Computed values

| formula | space group | functional | density [g/cm³] | energy above competing phases [meV/atom] | cohesive energy [eV/atom] |
|---|---|---|---|---|---|
| Cu2TiO4 | P1, triclinic | r2SCAN meta-GGA | 5.48 | 99 | 5.17 |